Computed values

Q: What does LDA give for InGaAsSb (P3m1)?
A: The average DOS within approximately ±0.2 eV of the Fermi level is 0.121 states/eV per atom.

Q: What does PBE give for the (10-10) surface of hexagonal Ni2Ge (P6_3/mmc, no. 194) (3.5 Å film) (remark: doubtful)?
A: The average DOS within approximately ±0.2 eV of the Fermi level is 0.646 states/eV per atom.